Simulation summary

PBE+D3(BJ) gives a sheet of HfPt2S6 (space group P-31m) (1 layer) a hole mass (harmonic mean over directions) of 2.439 m_e.
WC predicts that Al2InF9 (space group P-3m1) (remark: doubtful) has a hole mass (harmonic mean over directions) of 2.598 m_e.
DFT (PBE) predicts that La3Al2GaO9 (space group P-3m1) (remark: doubtful) has a hole mass (harmonic mean over directions) of 0.931 m_e.
DFT-LDA gives Ge5SSe2Te2 (space group Cm) (remark: doubtful: the gap is so narrow that the bands may be inverted) a hole mass (harmonic mean over directions) of 0.074 m_e.
DFT (PBEsol) predicts that MgCd2Zn3O6 (space group R3) has a hole mass (harmonic mean over directions) of 0.404 m_e and an energy of mixing from MgZnO2 and CdZnO2 in the P3m1 structure of -3.100 meV/atom.
PBE+D3(BJ) predicts that Bi4Sb4Se6Te5S (space group Pm) (remark: doubtful) has a hole mass (harmonic mean over directions) of 0.189 m_e.
DFT (PBEsol) gives Zn4SeS2Te (space group Amm2) a hole mass (harmonic mean over directions) of 0.263 m_e, a shear modulus (Hill average) of 29.52 GPa, a Young's modulus (Hill average) of 77.07 GPa, a highest zone-centre vibration of the computed cell of 292.6 cm⁻¹, an energy of mixing from Zn4Se3Te and Zn4S3Te in the Amm2 structure of 0.605 meV/atom and a Poisson's ratio (Hill average) of 0.305.
DFT (PBEsol) predicts that Mg2CdSe2S (space group Cmc2_1) has a hole mass (harmonic mean over directions) of 0.471 m_e and an energy of mixing from Cd3Se2S and Mg3Se2S in the Cmc21 structure of 8.254 meV/atom.
WC predicts that Mg2CdZnO4 (space group Pm) has a hole mass (harmonic mean over directions) of 1.018 m_e.
PBE+D3(BJ) gives a 2D form of ordered InSe0.75S0.25 (space group Cm) (2L) a hole mass (harmonic mean over directions) of 1.859 m_e.
DFT (PBEsol) predicts that In3AlB2P3Sb3 (space group P31m) has a hole mass (harmonic mean over directions) of 0.174 m_e and an energy of mixing from InAlPSb and InBPSb in the P3m1 structure of -15.84 meV/atom.
mBJ predicts that SnSi5C6 (space group Cm) (remark: doubtful) has a hole mass (harmonic mean over directions) of 0.800 m_e.
rev-vdW-DF2 gives PbV2O6 (space group C2/m) (remark: doubtful) a hole mass (harmonic mean over directions) of 3.285 m_e.
DFT-LDA predicts that Al6Ga2Te3Se5 (space group Pm) has a hole mass (harmonic mean over directions) of 0.347 m_e.
DFT (r2SCAN) gives Ba2SrPbSn4O12 (space group I4/mmm) (remark: doubtful) a hole mass (harmonic mean over directions) of 1.135 m_e.
PBEsol+D3(BJ) predicts that ordered BiBr0.5I2.5 (space group Cm) has a hole mass (harmonic mean over directions) of 1.188 m_e.
SCAN gives a 2D form of ordered GaTe0.5Se0.5 (space group P6_3mc) (2L) a hole mass (harmonic mean over directions) of 0.199 m_e.
mBJ gives Sn3ZnO4 (space group Pmm2) a hole mass (harmonic mean over directions) of 0.785 m_e.
DFT (PBEsol) predicts that TiSi3O8 (space group C222) (remark: doubtful) has a hole mass (harmonic mean over directions) of 2.323 m_e.
DFT-LDA predicts that BaCaSn2O6 (space group Fm-3m) (remark: doubtful) has a hole mass (harmonic mean over directions) of 1.009 m_e.
DFT-LDA gives a sheet of GaTe (space group R3m) (2 layers) a hole mass (harmonic mean over directions) of 1.168 m_e.
PBE+D3(BJ) predicts that AgSO3F (space group C2/m) (remark: doubtful) has a hole mass (harmonic mean over directions) of 4.342 m_e.
optB88-vdW gives a 2D form of ordered WS0.5Se1.5 (space group Pmc2_1) (2L) a hole mass (harmonic mean over directions) of 1.215 m_e.
DFT (r2SCAN) gives ordered Cd0.8Zn0.2Te (space group Imm2) a hole mass (harmonic mean over directions) of 0.208 m_e.
DFT (PBEsol) gives Cd2Mg3Zn5Te10 (space group Pm) a hole mass (harmonic mean over directions) of 0.278 m_e and an energy of mixing from CdZn4Te5 and CdMg4Te5 in the Cm structure of 9.606 meV/atom.
DFT-LDA gives SiS2 (space group P21/c) a hole mass (harmonic mean over directions) of 1.319 m_e.
DFT (PBEsol) gives wurtzite-derived Zn3WN4 a hole mass (harmonic mean over directions) of 1.350 m_e.
AM05 gives Li2GaInO4 (space group C222_1) a hole mass (harmonic mean over directions) of 1.399 m_e.
DFT (PBE) gives GaAl3B2As4P2 (space group Cm) a hole mass (harmonic mean over directions) of 0.257 m_e and an energy of mixing from GaAl3B2P6 and GaAl3B2As6 in the Cm structure of 6.296 meV/atom.
vdW-DF2 gives W2MoS3Se3 (space group Cm) a hole mass (harmonic mean over directions) of 0.913 m_e.
DFT (PBE) gives Y2Sc3InN6 (space group Cm) a hole mass (harmonic mean over directions) of 0.548 m_e.
WC predicts that ordered GaP0.2As0.8 (space group R3m) has a hole mass (harmonic mean over directions) of 0.103 m_e.